rev-vdW-DF2 on r2SCAN+rVV10 geometries predicts that the reaction Al-O + H2O → Al-OH + H-O of one molecule with one Al-O bond in HfAl2O5 with an amorphous structure (one scissile bond (1.71 Å, chosen for a low TS), attacked Al center bound to 4 O, leaving-group O to 2 Al and 1 Hf at 123° and 128° to the scissile bond) (remark: the same calculation in r2SCAN+rVV10 missed its lab check on reaction energies; a learned potential made the glass; other bonds change too; the search is unsure in glasses with a metal; the attacked bond doesn't fully break) has an energy of the product minus that of the free molecule plus the empty glass of 0.17 eV. r2SCAN predicts that an O atom (bonded to 1 In, 2 Ga and 1 Zn at 1.96 to 2.17 Å) in amorphous oxide with a metal composition of In:Ga:Zn = 1:2:1 (undefected host, quenched structure no. 1) (remark: such values missed their lab check; a learned potential made the glass) has a ¹⁷O quadrupole coupling constant (C_Q) of 1.73 MHz and an EFG tensor asymmetry of 0.18. LC-ωPBE-D3(BJ)/SMD//B3LYP-D4 gives the aqueous cleavage of the Si-N bond of SiF3-NHSiH3 (a cluster model of silicon nitride) by OH⁻ (3 further explicit waters, etchant at 1 mol/L, associative path) (remark: this method missed its lab check; ωB97M-V's Si-N barriers are far below those from measured etch rates) an overall free-energy barrier ΔG‡ (25 °C, largest climb from the reactants or any earlier minimum) of 58.1 kJ/mol and a log10 of the pseudo-first-order Eyring rate constant per bond in s⁻¹ at 25 °C and 1 mol/L etchant of 2.6. r2SCAN+rVV10 gives the etch step (*N)3SiF + HF(g) + H2O(g) → (*N)2SiF2 + *NH + H2O(g) (HF breaking the Si-N back bond, with H2O as the proton's relay) on amorphous Si3N4 with 4.3 NH2 and 4.3 NH per nm² (starting geometry around one Si atom: Si-F bond of 1.59 Å, Si-N bonds of 1.73, 1.76 and 1.78 Å, in a cell of 1.16 nm²) (remark: one patch of a glass that a learned potential made; one site of one small amorphous model; the surface is metastable, as it has a lower form) a lower limit of the imaginary vibrational frequency at the transition state of 179 cm-1.